MACE-MPA-0 (machine-learned potential) gives V2GeO6 [C2/m, No. 12] (remark: without LO-TO splitting) an ω_max(Γ) of 695 cm-1.
PET-MAD-S 1.6+D3(BJ) (machine-learned potential) predicts that Hg2Cd3S4Se [I-4m2, No. 119] (remark: without LO-TO splitting) has an ω_max(Γ) of 286 cm-1.
SevenNet-l3i5 (machine-learned potential) gives Co2RuLa [R3m, No. 160] (remark: without LO-TO splitting) an ω_max(Γ) of 248 cm-1.
PET-MAD-S 1.6 (machine-learned potential) predicts that ZnPt2MgSr [I-4m2, No. 119] (remark: without LO-TO splitting) has an ω_max(Γ) of 287 cm-1.
rVV10 gives SnMnSe4 [C2/m, No. 12] (remark: without LO-TO splitting) an ω_max(Γ) of 246 cm-1.
DFT-PBEsol gives Ag3Ni2PtO6 [C2/m, No. 12] (remark: without LO-TO splitting) an ω_max(Γ) of 596 cm-1.
DFT-PBEsol gives TaRb3Se2Po2 [Fmm2, No. 42] (remark: without LO-TO splitting) an ω_max(Γ) of 280 cm-1.
MACE-MPA-0 (machine-learned potential) gives Pd8BaP2 [C2/m, No. 12] (remark: without LO-TO splitting) an ω_max(Γ) of 323 cm-1.
DFT (r2SCAN) predicts that FeRu2Nb [P4/mmm, No. 123] (remark: without LO-TO splitting) has an ω_max(Γ) of 276 cm-1.
DFT-PBEsol predicts that Y3Zn2Ga [P4/mmm] (remark: without LO-TO splitting) has an ω_max(Γ) of 158 cm-1.
EAM (force field) predicts that Ti3Cu2 [I4/mmm] (remark: without LO-TO splitting) has an ω_max(Γ) of 285 cm-1.
MACE-MPA-0 (machine-learned potential) predicts that Ni4Nb [Imma, No. 74] (remark: without LO-TO splitting) has an ω_max(Γ) of 290 cm-1.